{"compound": "intermetallic TaNb15", "space_group": "Cmmm", "system": "Ta(Nb)⁰ defect (site 2 of 7), 32-atom simulation cell, Nb-rich chemical potentials", "method": "MACE-MPA-0 (machine-learned potential)", "remark": "doubtful: it relaxed to a cell whose proportions differ from the given one's by over 8%", "ΔE_f [eV]": 0.05}
{"compound": "Ga6AsSb5", "space_group": "R3", "system": "V(Sb)⁰ defect (site 2 of 3), 24-atom supercell, elemental reference states", "method": "AM05", "remark": "doubtful: it includes the strain energy of another functional's geometry", "ΔE_f [eV]": 2.41}
{"compound": "francium zinc phosphide Fr4ZnP2", "space_group": "R-3m", "system": "V(Fr)⁰ defect (6-fold site), 28-atom supercell, elemental reference states", "method": "PET-MAD-S 1.6 (machine-learned potential)", "ΔE_f [eV]": 0.46}
{"compound": "sodium cadmium bromide Na2CdBr4", "space_group": "Cmmm", "system": "Cd(Na)⁰ defect, 28-atom supercell, elemental reference states", "method": "r2SCAN+SOC", "remark": "doubtful: it includes the strain energy of another functional's geometry", "ΔE_f [eV]": 3.42}
{"compound": "cesium platinum telluride Cs2Pt3Te4", "space_group": "Fmmm", "system": "V(Pt)⁰ defect (site 1 of 2), 36-atom supercell, elemental reference states", "method": "MACE-MPA-0 (machine-learned potential)", "ΔE_f [eV]": 1.17}
{"compound": "HfNbNiSi2", "space_group": "C2/m", "system": "neutral Hf vacancy, 30-atom cell, from the pure elements", "method": "r2SCAN+SOC", "remark": "doubtful: it includes the strain energy of another functional's geometry", "ΔE_f [eV]": 3.57}
{"compound": "La4PtSeS2", "space_group": "P2/m", "system": "neutral La vacancy (next to 1 Pt, 3 S and 2 Se), 32-atom cell, from the pure elements", "method": "MACE-MPA-0 (machine-learned potential)", "ΔE_f [eV]": 2.55}
{"compound": "Zn4SSe3", "space_group": "Cm", "system": "V(Se)⁰ defect (site 2 of 3), 32-atom supercell, elemental reference states", "method": "DFT (PBEsol)", "ΔE_f [eV]": 3.36}
{"compound": "CaPt4Si2", "space_group": "P42/mnm", "system": "neutral Si interstitial, 28-atom cell, from the pure elements", "method": "hybrid DFT (HSE06)", "remark": "doubtful: it includes the strain energy of another functional's geometry", "ΔE_f [eV]": 1.53}
{"compound": "AgIn3Sb2Te2", "space_group": "P-4m2", "system": "In(Te)⁰ defect, 32-atom supercell, elemental reference states", "method": "DFT (r2SCAN)", "ΔE_f [eV]": 1.94}
{"compound": "barium rhodium bismuth oxide Ba3Rh2BiO9", "space_group": "P-3m1", "system": "C(i)⁰ defect, 30-atom supercell, elemental reference states", "method": "rSCAN", "remark": "doubtful: it includes the strain energy of another functional's geometry", "ΔE_f [eV]": -0.55}
{"compound": "intermetallic Ag5Cu4", "space_group": "P-3m1", "system": "V(Cu)⁰ defect (next to 3 Ag and 9 Cu), 36-atom simulation cell, Cu-rich chemical potentials", "method": "hybrid DFT (HSE06)", "remark": "doubtful: it includes the strain energy of another functional's geometry", "ΔE_f [eV]": 0.78}
{"compound": "palladium sulfide Pd5S2", "space_group": "P-1", "system": "V(S)⁰ defect, 28-atom simulation cell, S-rich chemical potentials", "method": "AM05", "remark": "doubtful: it includes the strain energy of another functional's geometry", "ΔE_f [eV]": 2.14}
{"compound": "cobalt palladium arsenide CoPdAs6", "space_group": "C2/m", "system": "V(Pd)⁰ defect, 32-atom supercell, elemental reference states", "method": "AM05", "remark": "doubtful: it includes the strain energy of another functional's geometry", "ΔE_f [eV]": 2.07}
{"compound": "intermetallic CaCuSn", "space_group": "P31m", "system": "V(Ca)⁰ defect, 27-atom supercell, elemental reference states", "method": "PET-OMAD-S (machine-learned potential)", "ΔE_f [eV]": 2.37}
{"compound": "Rb2PdI2Br4", "space_group": "I4/mmm", "system": "V(Br)⁰ defect, 36-atom supercell, elemental reference states", "method": "SevenNet-l3i5 (machine-learned potential)", "ΔE_f [eV]": 0.62}